Computed values

Within r²SCAN+rVV10, a neutral magnesium-on-cobalt antisite (Mg_Co) in MgVRuCo (#216) (simulation box of 32 atoms) (remark: doubtful: the average over energy may be far from the value at the Fermi level itself, and can even change the other way) is found to have an average DOS within approximately ±0.4 eV of the Fermi level of 0.377 states/eV per atom.